When monoclinic Sc2CoSiGe(010) (C2/m) (thickness t = 7.9 Å) is calculated with DFT-r2SCAN, the mean nearest-neighbour distance is 2.436 Å, the slab thickness d between the centres of the outermost atoms is 6.405 Å and the minimum interatomic distance is 2.145 Å.
We ran DFT-HSE06 on the (001) surface of Ca2RhF8 (C2/m) (8.5 Å film) and found that its mean nearest-neighbour distance is 1.984 Å, its slab thickness d between the centres of the outermost atoms is 6.944 Å and its minimum interatomic distance is 1.858 Å.
We ran DFT-r2SCAN on the (110) surface of GaAsO4 (C2221) (5.0 Å film) and found that its mean nearest-neighbour distance is 1.715 Å, its slab thickness d between the centres of the outermost atoms is 2.423 Å and its minimum interatomic distance is 1.680 Å.
We ran DFT-HSE06 on hexagonal beryllium oxide(0001) (P63/m) (thickness t = 8.3 Å) and found that its mean nearest-neighbour distance is 1.552 Å, its slab thickness d between the centres of the outermost atoms is 6.832 Å and its minimum interatomic distance is 1.504 Å.
We ran DFT-r2SCAN on rhombohedral Ta7Ir6(10-11) (R-3m) (thickness t = 8.9 Å) and found that its mean nearest-neighbour distance is 2.635 Å, its slab thickness d between the centres of the outermost atoms is 8.245 Å and its minimum interatomic distance is 2.553 Å.
When monoclinic MgPd3P(010) (P21/m) (thickness t = 3.9 Å) is calculated with DFT-r2SCAN, the mean nearest-neighbour distance is 2.394 Å, the slab thickness d between the centres of the outermost atoms is 2.128 Å and the minimum interatomic distance is 2.323 Å.
We ran DFT-HSE06 on tetragonal RbClF(001) (I4/mmm) (thickness t = 9.2 Å) and found that its mean nearest-neighbour distance is 2.445 Å, its slab thickness d between the centres of the outermost atoms is 6.940 Å and its minimum interatomic distance is 2.033 Å.
We ran DFT-PBEsol on the (10-10) surface of CrNi5 (P-62m) (14.7 Å film) and found that its mean nearest-neighbour distance is 2.419 Å, its slab thickness d between the centres of the outermost atoms is 13.44 Å and its minimum interatomic distance is 2.386 Å.
When a 2D sheet of monoclinic AsSBr (P21/m) (3 layers thick) is calculated with HSE06+D3, the mean nearest-neighbour distance is 2.433 Å, the vertical distance between the top and bottom atoms is 16.38 Å and the average layer spacing d_avg is 6.411 Å.
We ran DFT-PBEsol on rhombohedral Eu2PBr(11-20) (R-3m) (thickness t = 8.4 Å) and found that its mean nearest-neighbour distance is 2.856 Å, its slab thickness d between the centres of the outermost atoms is 6.278 Å and its minimum interatomic distance is 2.799 Å.
When a (101)-cut slab of Co2PtNi2Al5 (~8 Å thick, indexed on the ordered crystal's axes, outermost Al replaced by Cu) is calculated with DFT-PBEsol, the mean nearest-neighbour distance is 2.436 Å, the vertical distance between the top and bottom atoms is 7.736 Å and the substituent–host NN distance in the slab is 2.441 Å.
When the (100) surface of Co3Pd (I4/mmm) (3.6 Å film) is calculated with DFT-r2SCAN, the mean nearest-neighbour distance is 2.430 Å, the slab thickness d between the centres of the outermost atoms is 2.261 Å and the minimum interatomic distance is 2.396 Å.
We ran DFT-PBEsol on tetragonal Co2CuAl3(101) (P4/mmm) (thickness t = 13.4 Å) and found that its mean nearest-neighbour distance is 2.432 Å, its slab thickness d between the centres of the outermost atoms is 12.45 Å and its minimum interatomic distance is 2.340 Å.
We ran DFT-HSE06 on monoclinic MgBe2Se3(010) (Cc) (thickness t = 11.5 Å) and found that its mean nearest-neighbour distance is 2.250 Å, its slab thickness d between the centres of the outermost atoms is 9.857 Å and its minimum interatomic distance is 2.133 Å.
We ran HSE06+D3 on a 2D sheet of monoclinic PdSnSe4 (C2/m) (2 layers thick) and found that its mean nearest-neighbour distance is 2.536 Å, its vertical distance between the top and bottom atoms is 8.713 Å and its average layer spacing d_avg is 5.728 Å.
We ran DFT-r2SCAN on triclinic Au2Cu13(100) (P-1) (thickness t = 10.7 Å) and found that its mean nearest-neighbour distance is 2.469 Å, its slab thickness d between the centres of the outermost atoms is 10.03 Å and its minimum interatomic distance is 2.409 Å.